Computed values

crystal	space group	method	cell volume per atom [Å3/atom]
ordered Mg0.75Cd0.25O	R-3m	DFT (PBEsol)	10.3